Calculated properties

Ga₈AlInAs₂P₈ (#5); GFN1-xTB (tight binding); enthalpy of mixing ΔH_mix from the Imm2 end members Ga₄AlAsP₄ and Ga₄InAsP₄: -20.04 meV per atom